DFT results

Calculations on the (100) surface of YNi2B2C (I4/mmm) (5.3 Å film) with DFT-PBE yield a surface energy of 2.15 J/m². Calculations on the (110) surface of chalcopyrite AgGaS2 (I-42d) (6.1 Å film) with DFT-r2SCAN yield a surface energy of 0.47 J/m². Calculations on the (100) surface of CdZn4Se5 (I-4m2) (8.2 Å film) with DFT-PBEsol (remark: doubtful: it includes the strain energy of another functional's geometry) yield a surface energy of 0.44 J/m². With DFT-PBEsol, we obtain for a (100)-oriented surface of orthorhombic N1 Ta1 Ti1 (Cmmm) (d_slab = 14.0 Å) (remark: doubtful: it includes the strain energy of another functional's geometry) a surface energy of 2.68 J/m². Calculations on a (100)-oriented surface of monoclinic Co4 Fe1 (C2/m) (d_slab = 10.7 Å) with EAM (force field) yield a surface energy of 2.18 J/m². Calculations on a (0001)-oriented surface of rhombohedral Al1 In1 Te3 (R-3) (d_slab = 19.5 Å) with DFT-PBEsol yield a surface energy of 0.12 J/m². Calculations on a (100)-oriented surface of theta-aluminum(III) oxide (d_slab = 17.0 Å) with SevenNet-0 (machine-learned potential) yield a surface energy of 0.59 J/m². When Al2O3 (phase not stated) is measured, the mean surface energy is 0.905 J/m² (polycrystal). With DFT-PBEsol, we obtain for the (010) surface of ZrTiC2 (Pmmn) (4.5 Å film) a surface energy of 1.84 J/m².